Simulation summary

gas-phase reaction IrCp(CO)(NH3) → IrCp(CO) + NH3 by CCSD(T)//PBE0-D3(BJ) (remark: not checked against measurements; a ground state's spin is unsure) → bond-breaking enthalpy at 298 K 155.6 kJ mol⁻¹
the gas-phase reaction ScCp2(SiMe3) → ScCp2 + SiMe3 by CCSD(T)//PBE0-D3(BJ) (remark: not checked against measurements) → bond-breaking enthalpy at 298 K 237.3 kJ mol⁻¹
gas-phase reaction HfF4(NHMe2) → HfF4 + HNMe2 by CCSD(T)//PBE0-D3(BJ) (remark: not checked against measurements) → bond-breaking enthalpy at 298 K 119.1 kJ mol⁻¹
gas-phase reaction Bi(NH2)3 → Bi(NH2)2 + NH2 by r2SCAN-D4//PBE0-D3(BJ) (remark: not checked against measurements) → bond-breaking enthalpy at 298 K 231.9 kJ mol⁻¹
gas-phase reaction GeCl2(NMe3) → GeCl2 + NMe3 by CCSD(T)//PBE0-D3(BJ) (remark: not checked against measurements) → bond-breaking enthalpy at 298 K 115.3 kJ mol⁻¹
gas-phase reaction WCl5(OtBu) → WCl5 + OtBu by ωB97M(2)//PBE0-D3(BJ) (remark: not checked against measurements; spin-orbit coupling is treated only roughly) → bond-breaking enthalpy at 298 K 299.0 kJ mol⁻¹
the gas-phase reaction SiMe3(nBu) → SiMe3 + nBu by ωB97M(2)//PBE0-D3(BJ) → bond-breaking enthalpy at 298 K 378.7 kJ mol⁻¹
gas-phase reaction BMe2(OH) → BMe2 + OH by ωB97M-V//PBE0-D3(BJ) (remark: not checked against measurements) → bond-breaking enthalpy at 298 K 626.6 kJ mol⁻¹, reaction Gibbs free energy at 298 K and 1 bar 578 kJ mol⁻¹, reaction Gibbs free energy at 500 K and 1 bar 544 kJ mol⁻¹, reaction Gibbs free energy at 700 K and 1 bar 509 kJ mol⁻¹
the gas-phase reaction SiH3(CF3) → SiH3 + CF3 by r2SCAN-D4//PBE0-D3(BJ) → bond-breaking enthalpy at 298 K 323.9 kJ mol⁻¹
gas-phase reaction Ti(MeCp)(OiPr)3 → Ti(MeCp)(OiPr)2 + OiPr by ωB97M-V//PBE0-D3(BJ) (remark: not checked against measurements) → bond-breaking enthalpy at 298 K 349.5 kJ mol⁻¹, reaction Gibbs free energy at 298 K and 1 bar 292 kJ mol⁻¹, reaction Gibbs free energy at 500 K and 1 bar 250 kJ mol⁻¹, reaction Gibbs free energy at 700 K and 1 bar 208 kJ mol⁻¹
gas-phase reaction Ir(C5Me5)(CO)2 → Ir(CO)2 + C5Me5 by ωB97M(2)//PBE0-D3(BJ) (remark: not checked against measurements; far from the other functionals; spin-orbit coupling is treated only roughly) → bond-breaking enthalpy at 298 K 433.4 kJ mol⁻¹
gas-phase reaction LaCl3(OMe2) → LaCl3 + Me2O by PBE0-D3(BJ) (remark: not checked against measurements) → bond-breaking enthalpy at 298 K 107.7 kJ mol⁻¹, entropy of reaction at 298 K and 1 bar 145 J/(mol K)
gas-phase reaction SiH3(CH2tBu) → SiH3 + CH2tBu by CCSD(T)//PBE0-D3(BJ) → bond-breaking enthalpy at 298 K 353.6 kJ mol⁻¹
gas-phase reaction Ir(hfac)(chd) → Ir(chd) + hfac, chd: 1,3-cyclohexadiene, hfac: hexafluoroacetylacetonato by ωB97M(2)//PBE0-D3(BJ) (remark: not checked against measurements) → bond-breaking enthalpy at 298 K 549.0 kJ mol⁻¹
gas-phase reaction Zr(NMe2)4(NH3) → Zr(NMe2)4 + NH3 by r2SCAN-D4//PBE0-D3(BJ) (remark: not checked against measurements) → bond-breaking enthalpy at 298 K 40.0 kJ mol⁻¹
gas-phase reaction SnH2(NHMe2) → SnH2 + HNMe2 by ωB97M(2)//PBE0-D3(BJ) (remark: not checked against measurements) → bond-breaking enthalpy at 298 K 107.4 kJ mol⁻¹
gas-phase reaction SiF3(SMe) → SiF3 + SMe by PBE0-D3(BJ) (remark: not checked against measurements) → bond-breaking enthalpy at 298 K 376.2 kJ mol⁻¹, entropy of reaction at 298 K and 1 bar 163 J/(mol K)
the gas-phase reaction MgCl(OEt) → MgCl + OEt by ωB97M-V//PBE0-D3(BJ) (remark: not checked against measurements) → bond-breaking enthalpy at 298 K 390.8 kJ mol⁻¹, reaction Gibbs free energy at 298 K and 1 bar 344 kJ mol⁻¹, reaction Gibbs free energy at 500 K and 1 bar 310 kJ mol⁻¹, reaction Gibbs free energy at 700 K and 1 bar 275 kJ mol⁻¹
gas-phase reaction ZrCp2(OiPr)2 → ZrCp2(OiPr) + OiPr by ωB97M(2)//PBE0-D3(BJ) (remark: not checked against measurements) → bond-breaking enthalpy at 298 K 409.5 kJ mol⁻¹
gas-phase reaction In(NMe2)2(OH) → In(NMe2)2 + OH by ωB97M-V//PBE0-D3(BJ) (remark: not checked against measurements) → bond-breaking enthalpy at 298 K 362.4 kJ mol⁻¹, reaction Gibbs free energy at 298 K and 1 bar 321 kJ mol⁻¹, reaction Gibbs free energy at 500 K and 1 bar 291 kJ mol⁻¹, reaction Gibbs free energy at 700 K and 1 bar 261 kJ mol⁻¹
gas-phase reaction W(NtBu)2(OtBu)2 → W(NtBu)2(OtBu) + OtBu by ωB97M-V//PBE0-D3(BJ) (remark: not checked against measurements) → bond-breaking enthalpy at 298 K 429.0 kJ mol⁻¹, reaction Gibbs free energy at 298 K and 1 bar 361 kJ mol⁻¹, reaction Gibbs free energy at 500 K and 1 bar 313 kJ mol⁻¹, reaction Gibbs free energy at 700 K and 1 bar 265 kJ mol⁻¹
gas-phase reaction Co(dmap)2 → Co(dmap) + dmap, dmap: 1-dimethylamino-2-propoxo by r2SCAN-D4//PBE0-D3(BJ) (remark: not checked against measurements) → bond-breaking enthalpy at 298 K 466.5 kJ mol⁻¹
gas-phase reaction InMe2(SiH3) → InMe(SiH3) + Me by PBE0-D3(BJ) (remark: not checked against measurements) → bond-breaking enthalpy at 298 K 252.4 kJ mol⁻¹, entropy of reaction at 298 K and 1 bar 137 J/(mol K)
the gas-phase reaction TeMe → Te + Me by ωB97M(2)//PBE0-D3(BJ) (remark: spin-orbit coupling is treated only roughly) → bond-breaking enthalpy at 298 K 232.2 kJ mol⁻¹
gas-phase reaction CI4 → CI3 + I by ωB97M-V//PBE0-D3(BJ) → bond-breaking enthalpy at 298 K 146.5 kJ mol⁻¹, reaction Gibbs free energy at 298 K and 1 bar 101 kJ mol⁻¹, reaction Gibbs free energy at 500 K and 1 bar 69 kJ mol⁻¹, reaction Gibbs free energy at 700 K and 1 bar 37 kJ mol⁻¹
gas-phase reaction ZrCl3(NC4H8) → ZrCl3 + NC4H8, NC4H8: pyrrolidino by CCSD(T)//PBE0-D3(BJ) (remark: not checked against measurements) → bond-breaking enthalpy at 298 K 378.7 kJ mol⁻¹
gas-phase reaction GeF2 → GeF + F by r2SCAN-D4//PBE0-D3(BJ) → bond-breaking enthalpy at 298 K 550.4 kJ mol⁻¹
the gas-phase reaction SnH3(OSiMe3) → SnH3 + OSiMe3 by CCSD(T)//PBE0-D3(BJ) (remark: not checked against measurements) → bond-breaking enthalpy at 298 K 404.6 kJ mol⁻¹
gas-phase reaction Hf(NMe2)4(CO) → Hf(NMe2)4 + CO by PBE0-D3(BJ) (remark: not checked against measurements) → bond-breaking enthalpy at 298 K 19.0 kJ mol⁻¹, entropy of reaction at 298 K and 1 bar 152 J/(mol K)
gas-phase reaction YI2 → YI + I by CCSD(T)//PBE0-D3(BJ) (remark: not checked against measurements) → bond-breaking enthalpy at 298 K 333.2 kJ mol⁻¹
gas-phase reaction SnH3(OiPr) → SnH3 + OiPr by PBE0-D3(BJ) (remark: not checked against measurements) → bond-breaking enthalpy at 298 K 309.1 kJ mol⁻¹, entropy of reaction at 298 K and 1 bar 160 J/(mol K)
gas-phase reaction MoO2Cl2(C2H4) → MoO2Cl2 + C2H4 by r2SCAN-D4//PBE0-D3(BJ) (remark: this method missed its lab check; a ligand is only loosely held) → bond-breaking enthalpy at 298 K 9.7 kJ mol⁻¹